Calculated properties

Formula	Space group	System	Theory	Remark	Result
monoclinic AlGaIn₂AsP₃	Cm	-	HSE06	-	ω_max(Γ) of the simulation cell 410.1 cm^-1; enthalpy of mixing ΔH_mix from the Cm end members In₂GaAlAs₄ and In₂GaAlP₄ 1.405 meV atom⁻¹
monoclinic SnGeO₄	P2₁/c	-	PET-OMat-S (machine-learned potential)	-	ω_max(Γ) of the simulation cell 670.0 cm^-1; enthalpy of mixing ΔH_mix from the Pa3̄ end members SnO₂ and GeO₂ -0.223 meV atom⁻¹
tetragonal Ba₂PoTe	P4/mmm	-	r²SCAN+D4	-	ω_max(Γ) of the simulation cell 96.83 cm^-1
cubic ZnPdAs	F4̄3m	-	MACE-MPA-0 (machine-learned potential)	-	ω_max(Γ) of the simulation cell 167.2 cm^-1
monoclinic Li₃Na₅S₄	Pm	-	PBEsol	-	ω_max(Γ) of the simulation cell 435.5 cm^-1
monoclinic In₂Ge₂O₇	P2₁/c	-	HSE06	-	ω_max(Γ) of the simulation cell 1072 cm^-1
orthorhombic GeSe	Pmmn	-	LDA	doubtful	ω_max(Γ) of the simulation cell 113.4 cm^-1
monoclinic Sb₈Te₁₁S	Pm	-	rVV10	-	ω_max(Γ) of the simulation cell 246.8 cm^-1; enthalpy of mixing ΔH_mix from the Pnma end members Sb₂S₃ and Sb₂Te₃ 7.067 meV atom⁻¹
cubic Ag₃Pt	Pm3̄m	-	PET-OMAD-S (machine-learned potential)	-	ω_max(Γ) of the simulation cell 192.8 cm^-1
orthorhombic Cs₂P₂S₅O	Imm2	-	r2SCAN	-	ω_max(Γ) of the simulation cell 765.1 cm^-1; enthalpy of mixing ΔH_mix from the Immm end members CsPS₃ and CsPO₃ -3.789 meV atom⁻¹
orthorhombic Sb₂OS₂	Cmc2₁	-	rVV10	-	ω_max(Γ) of the simulation cell 466.8 cm^-1
triclinic HgMn₃Te₄	P1	uniaxial strain ∥ [010]: +3%, transverse dimensions constant	PET-OMat-S (machine-learned potential)	-	ω_max(Γ) of the simulation cell 172.6 cm^-1